Computed values

Compound	Symmetry	Method	D(E) averaged from about 0.2 eV below to about 0.2 eV above E_F [states/eV per atom]
Ba2N2F	No. 15	LDA	0.402